DFT results

[harmonic transition-state theory on RPBE//rev-vdW-DF2] surface reaction H2O2(ads) → OOH(ads) + H(ads) on Ir(111) precovered with 1.9 ethylcyclopentadienyl groups per nm², lateral cell area: 1.61 nm² (remark: an adsorbed state may be short-lived): log10 of the reverse rate constant in s⁻¹ at 300 °C, per site at unit coverages = 4.2
[harmonic transition-state theory on optB88-vdW//rev-vdW-DF2] dissociation of Mo(NH2)(CO)4* into Mo(CO)4* and NH2* on Mo/N-terminated β-Mo2N(001) (remark: the same calculation in rev-vdW-DF2 missed its lab check on barriers; a bond is so stretched that an adsorbate may be little more than its pieces; a ligand is bound by another atom than usual): log10 of the reverse rate constant in s⁻¹ at 300 °C, per site at unit coverages = 10.4
[harmonic transition-state theory on r2SCAN+rVV10//rev-vdW-DF2] formation of SiHCl* and H* from adsorbed SiH2Cl on (010)-oriented ScSi with Sc/Si surface termination (Miller indices for c < a < b) (remark: the same calculation in rev-vdW-DF2 missed its lab check on barriers; a pose with a barely broken bond is lower; the barrier may be far too high, as the top wasn't joined to the reactant; no saddle, as the path falls straight to the products): log10 of the reverse rate constant in s⁻¹ at 300 °C, per site at unit coverages = 8.9
[harmonic transition-state theory on r2SCAN+rVV10//rev-vdW-DF2] SiH4* → SiH3* + H* on Ni/Si-terminated NiSi(111) with 1.3 iPr-amd per nm², 1.54 nm² cell, iPr-amd: N,N'-diisopropylacetamidinate (remark: the same calculation in rev-vdW-DF2 missed its lab check on clean surfaces' barriers; no saddle was found on the path): log10 of the reverse rate constant in s⁻¹ at 300 °C, per site at unit coverages = 3.7
[harmonic transition-state theory on rev-vdW-DF2] reaction Co(iPr-dad)2* → Co(iPr-dad)* + iPr-dad* on Co/Si-terminated CoSi(100) precovered with 15.4 Si per nm², 1.56 nm² cell, iPr-dad: 1,4-diisopropyl-1,4-diazabutadiene (remark: this method missed its lab check on clean surfaces' barriers; the surface itself rearranges; the layer rearranges into a higher form than its reference, and a lower one may exist; an adsorbed state may be short-lived; the barrier may be far too high, as the path may not begin at the reactant's lowest pose; the layer is metastable; only an estimate, as no saddle converged): log10 of the reverse rate constant in s⁻¹ at 300 °C, per site at unit coverages = -19.2
[harmonic transition-state theory on r2SCAN+rVV10//rev-vdW-DF2] Al(C2H5)2_ads + CuI_ads → Al(C2H5)2I_ads + Cu_ads on mixed Al/Cu-terminated θ-CuAl2(101) (remark: the same calculation in rev-vdW-DF2 missed its lab check on barriers; a bond is so stretched that an adsorbate may be little more than its pieces): log10 of the reverse rate constant in s⁻¹ at 300 °C, per site at unit coverages = 8.9
[harmonic transition-state theory on r2SCAN+rVV10//rev-vdW-DF2] the reaction CH3C(O)CC(CH3)O* → CH3CCC(CH3)O* + O* on Co/Si-terminated CoSi2(110) (remark: the same calculation in rev-vdW-DF2 missed its lab check on barriers): log10 of the reverse rate constant in s⁻¹ at 300 °C, per site at unit coverages = -1.3
[harmonic transition-state theory on rev-vdW-DF2] SiFI3* → SiI3* + F* on the Si-terminated (10-11) surface of hexagonal MoSi2 (remark: this method missed its lab check on barriers; the surface itself rearranges; an adsorbate has partly split): log10 of the reverse rate constant in s⁻¹ at 300 °C, per site at unit coverages = -4.8
[harmonic transition-state theory on rev-vdW-DF2] reaction AlCpCl* → AlCl* + (Cp)* on Al/Ru-terminated RuAl(110) (remark: this method missed its lab check on barriers): log10 of the reverse rate constant in s⁻¹ at 300 °C, per site at unit coverages = 8.8
[harmonic transition-state theory on r2SCAN+rVV10//rev-vdW-DF2] the reaction RhCl(CO)2* + Zn* → Rh(CO)2* + ZnCl* on Rh(111) (remark: the same calculation in rev-vdW-DF2 missed its lab check on barriers; a ligand is bound by another atom than usual; close to its periodic image, so may depend on the cell's size; a lower path, on which other bonds change too, may exist; the slab's lower magnetic state isn't used): log10 of the reverse rate constant in s⁻¹ at 300 °C, per site at unit coverages = 7.7
[harmonic transition-state theory on optB88-vdW//rev-vdW-DF2] the reaction N2O* → NO* + N* on Mo(110) precovered with 2.9 (CH3)3CN per nm², 1.75 nm² cell (remark: the same calculation in rev-vdW-DF2 missed its lab check on clean surfaces' barriers): log10 of the reverse rate constant in s⁻¹ at 300 °C, per site at unit coverages = -10.2, log10 of the reactive sticking coefficient at 300 °C, neglecting site blocking by the layer = 0.0
[harmonic transition-state theory on r2SCAN+rVV10//rev-vdW-DF2] reaction Hf(cyclo[C(CH2)CHCHCHCH])(MeCp)* → Hf(MeCp)* + cyclo[C(CH2)CHCHCHCH]* on Hf/N-terminated HfN(100) (remark: the same calculation in rev-vdW-DF2 missed its lab check on barriers; the barrier may be far too high, as the path may not begin at the reactant's lowest pose; DFT didn't follow the whole path): log10 of the reverse rate constant in s⁻¹ at 300 °C, per site at unit coverages = 4.8